Calculations on Sn vacancy in chalcopyrite MgSnAs2 (space group I-42d) (in the growth that favours it most) with r²SCAN+rVV10 with HSE06 band edges (remark: further charges may be stable) yield an E_form (E_F at midgap) of 2.07 eV. Calculations on interstitial Li in V2O5 (space group Pnma) (in equilibrium with the phases into which the crystal would decompose) with r²SCAN+rVV10 with HSE06 band edges (remark: further charges may be stable) yield an E_form (E_F at midgap) of -0.65 eV. Calculations on a Sm_Ba center in BaTiO₃ (space group No. 20) (8c site (0.01, 0.33, 0.1), most favorable growth conditions for this defect) with r²SCAN with HSE06 band edges (remark: further charges may be stable) yield an E_form (E_F at midgap) of -1.27 eV. With r²SCAN with HSE06 band edges, we obtain for a C_N center in β-Si₃N₄ (Wyckoff 2c, x = 1/3, y = 2/3, z = 0.25, under growth conditions that most favour this defect) an E_form (E_F at midgap) of 1.53 eV.